SrMg2Bi2 (P-3m1) was studied in GW (G₀W₀@PBE), where its calculated E<sub>g</sub> (direct) equals 0.979 eV.